diamond cubic Si in Fd-3m, Au on Si's site next to interstitial Fe, charge 0, spin 3/2, about Cs symmetry, nucleus: Fe with 9 Si at 2.40 to 2.91 Å and 1 Au at 2.56 Å, part of the defect and with the most spin / PBEsol on HSE06 geometries (remark: transition-metal guests' couplings missed their lab check; another electronic state than HSE06's; not a gapped ground state in this method; the orbital term is left out, and may be large) / ⁵⁷Fe Fermi contact coupling: -0.12 MHz / ⁵⁷Fe dipolar hyperfine parameter A_dip (A∥ = A_iso + 2A_dip): 0.03 MHz
amorphous In-Ga-Zn oxide (In:Ga:Zn = 1:3:2), Ga atom (bonded to 4 O; 2.75 Å from the defect) at interstitial H (charge -1; as H on metal; nearest metals In at 1.8 Å, In at 2.3 Å, Ga at 2.4 Å, Ga at 2.7 Å and Ga at 3.1 Å) / r2SCAN (remark: such values missed their lab check; a learned potential made the glass; usually not the lowest form at this charge; includes a lasting rearrangement of the glass) / nuclear quadrupole coupling constant C_Q of ⁷¹Ga: -17.5 MHz / electric field gradient asymmetry parameter: 0.12